r²SCAN with HSE06 band edges run on LuRu on top of hafnium silicate (remark: a learned potential made the glass; doubtful) finished: p-SBH = 4.96 eV
r²SCAN+rVV10 with HSE06 band edges run on yttrium disilicide (101̄1) [P6/mmm]/4H silicon carbide (112̄0) (remark: this method failed a lab check: a barrier's change between two metals on one substrate) finished: n-SBH = 1.50 eV, p-SBH = 1.65 eV
r²SCAN+rVV10 run on yttrium fluorosulfide (0001) [P6₃/mmc]/indium monoselenide (0001) [P6₃/mmc] interface finished: ideal work of separation (W_sep) = 0.347 J/m^2, closest atomic contact across the interface = 3.15 angstrom, interfacial dipole = 0.735 eV
r²SCAN+rVV10 run on palladium diantimonide (110) [Pa3̄]/uranium dinitride (110) [Fm3̄m] interface finished: closest atomic contact across the interface = 2.07 angstrom, interfacial dipole = 1.07 eV
r²SCAN+rVV10 run on tungsten (110)/1L-α-In₂Se₃ (tetrahedral indium down) contact (remark: the sheet didn't stay whole) finished: rigid work of separation = 5.00 J/m^2, sheet-to-surface distance = 2.00 angstrom, WF of the contact = 4.99 eV, vacuum level (VL) shift due to the added sheet = 0.500 eV
r²SCAN+rVV10 with HSE06 band edges run on indium disilicate (110) [C2/m] on an yttrium oxyfluoride (0001) [R3̄m] substrate finished: band offset VBM(In₂Si₂O₇) − VBM(YOF) = -0.929 eV, band offset CBM(In₂Si₂O₇) − CBM(YOF) = -2.81 eV
r2SCAN run on double perovskite strontium yttrium niobate(111̄) surface finished: surface formation energy = 1.16 J/m^2
r²SCAN+rVV10 with HSE06 band edges run on BiBrTe/PtTeS van der Waals heterostructure finished: band offset CBM(BiBrTe) − CBM(PtTeS) = 0.550 eV
r²SCAN+rVV10 with HSE06 band edges run on P4/nmm SnO(001) on Fm-3m K2O(111) finished: band offset VBM(SnO) − VBM(K₂O) = 0.222 eV, band offset CBM(SnO) − CBM(K₂O) = -2.75 eV
r²SCAN+rVV10 with HSE06 band edges run on Pm-3m HoRh(111) on R-3m Ba3V2O8(0001) (remark: this method failed a lab check: a barrier's change between two metals on one substrate; 4f levels left out) finished: n-SBH = 0.496 eV, p-SBH = 4.85 eV
r²SCAN+rVV10 with HSE06 band edges run on 1T-TaSe₂/1L-WSe₂ contact (remark: this method failed a lab check: a barrier's change between two contacts, against spectra) finished: n-SBH = 1.47 eV, p-SBH = 0.281 eV
r²SCAN+rVV10 run on samarium oxysulfide (011̄1) [P3̄m1]/tin dioxide (100) [P4₂/mnm] interface finished: ideal work of separation (W_sep) = 0.992 J/m^2, closest atomic contact across the interface = 2.04 angstrom, interfacial dipole = -1.49 eV
r²SCAN+rVV10 run on P4/mmm FePd(001) on Fm-3m TaN(100) finished: ideal work of separation (W_sep) = 3.05 J/m^2, closest atomic contact across the interface = 1.98 angstrom, ΔΦ (FePd relative to TaN) = 1.16 eV
r²SCAN+rVV10 with HSE06 band edges run on molybdenum ditelluride (0001) [P6₃/mmc] on a calcium scandate (100) [Pnma] substrate finished: band offset VBM(MoTe₂) − VBM(CaSc₂O₄) = 0.592 eV, band offset CBM(MoTe₂) − CBM(CaSc₂O₄) = -3.40 eV
r²SCAN+rVV10 run on WSTe/MoₓW₁₋ₓSe₂ (x = 0.25) van der Waals heterostructure finished: E_bind = 18.3 meV Å⁻², separation between the two sheets = 3.75 angstrom, interfacial dipole = -0.112 eV
r²SCAN+rVV10 run on tantalum (111) [Im3̄m]/barium hexafluoronickelate(IV) (112̄0) [R3̄m] interface (remark: this method failed a lab check: work of separation) finished: ideal work of separation (W_sep) = 4.40 J/m^2
r2SCAN run on (Nb,Ce)O_x-inserted amorphous SiO₂/HfO₂ (inserted cations: 75% Nb, 25% Ce) (remark: a learned potential made the glass) finished: ΔVt = -0.355 V, thickness increase = 3.24 angstrom, energy per cation relative to the crystalline oxide = 0.118 eV
r²SCAN+rVV10 run on Cu₂CdSnTe₄ (101) [I4̄2m]/niobium dioxide (100) [I4₁/a] interface finished: ideal work of separation (W_sep) = 0.845 J/m^2, closest atomic contact across the interface = 2.10 angstrom, interfacial dipole = 0.637 eV
HSE06 with spin–orbit coupling run on Si₁₋ₓGeₓ (x = 0.21875)/germanium interface, strained to Si (001) finished: band offset CBM(Ge) − CBM(Si₀.₇₈₁₂₅Ge₀.₂₁₈₇₅) = 0.330 eV, band offset VBM(Si₀.₇₈₁₂₅Ge₀.₂₁₈₇₅) − VBM(Ge) = -0.831 eV, computed bandgap of Si₀.₇₈₁₂₅Ge₀.₂₁₈₇₅ = 0.956 eV, computed bandgap of Ge = 0.455 eV
r²SCAN+rVV10 run on C2/c CaAl4O7(100) on C2/m Al2O3(100) finished: ideal work of separation (W_sep) = 0.793 J/m^2, closest atomic contact across the interface = 1.90 angstrom, interfacial dipole = -0.906 eV
r²SCAN+rVV10 with HSE06 band edges run on tungsten (110) [Im3̄m]/tin dioxide (110) [P4₂/mnm] (remark: this method failed a lab check: a barrier's change between two metals on one substrate) finished: n-SBH = -0.295 eV, p-SBH = 3.15 eV
r²SCAN+rVV10 run on calcium peroxide (001) [I4/mmm]/boron nitride (100) [F4̄3m] interface finished: ideal work of separation (W_sep) = 3.14 J/m^2, closest atomic contact across the interface = 1.28 angstrom, interfacial dipole = 0.337 eV
r²SCAN+rVV10 with HSE06 band edges run on lead fluoride (111) [Fm3̄m] on a Bi₂Se₃O₁₀ (100) [C2/c] substrate finished: band offset VBM(PbF₂) − VBM(Bi₂Se₃O₁₀) = 0.766 eV, band offset CBM(PbF₂) − CBM(Bi₂Se₃O₁₀) = 1.50 eV
r²SCAN+rVV10 run on diplatinum silicide (101) [I4/mmm]/bismuth (011̄2) [R3̄m] interface, lattice match 4 finished: ideal work of separation (W_sep) = 1.50 J/m^2, closest atomic contact across the interface = 2.77 angstrom, ΔΦ (Pt₂Si relative to Bi) = 0.873 eV
r²SCAN+rVV10 run on Pm (0001) [P6₃/mmc]/yttrium orthovanadate (100) [I4₁/amd] interface (remark: this method failed a lab check: work of separation) finished: ideal work of separation (W_sep) = 2.01 J/m^2
r²SCAN+rVV10 run on germanium dioxide (0001) (quartz type)–silver (111) interface finished: separation between the metal and substrate slabs = 3.04 angstrom
r²SCAN+rVV10 run on TiO2-terminated cubic perovskite-structured strontium titanate (001)–palladium (111) interface (remark: this method failed a lab check: a work of adhesion's change between two substrates) finished: separation work = 1.35 J/m^2, interfacial work of adhesion (bounded above by 2γ of the metal) = 1.35 J/m^2, θ_c = 107 degrees
r²SCAN+rVV10 run on ScPt₃ (100) [Pm3̄m]/cobalt chromite (100) [Fd3̄m] interface finished: closest atomic contact across the interface = 1.94 angstrom, interfacial dipole = -0.887 eV
r²SCAN+rVV10 with HSE06 band edges run on F-43m ThNiSn(110) on I-42d CuInS2(110) finished: band offset VBM(ThNiSn) − VBM(CuInS₂) = 1.08 eV, band offset CBM(ThNiSn) − CBM(CuInS₂) = 0.126 eV
r²SCAN+rVV10 run on lithium oxide (111) [Fm3̄m]/bismuth oxyselenide (112) [I4/mmm] interface finished: ideal work of separation (W_sep) = 0.854 J/m^2, closest atomic contact across the interface = 1.81 angstrom, interfacial dipole = -1.17 eV
r²SCAN+rVV10 run on P-4m2 InGaSb2(100) [zincblende (110)] on P-43m Cu3NbSe4(110) finished: ideal work of separation (W_sep) = 0.600 J/m^2, closest atomic contact across the interface = 2.47 angstrom, interfacial dipole = 0.145 eV
r²SCAN+rVV10 run on nickel monoaluminide (110) [Pm3̄m]/manganese(II) oxide (100) [Fm3̄m] interface finished: closest atomic contact across the interface = 1.88 angstrom, interfacial dipole = 1.47 eV